Calculated properties

Bi2InS4I (C2/m, #12) was studied in r²SCAN+SOC, where its valence spin splitting equals 0.00 meV, its valence spin splitting coefficient α equals 0.00 eV Å, its conduction spin splitting equals 0.00 meV and its conduction spin splitting coefficient α equals 0.00 eV Å.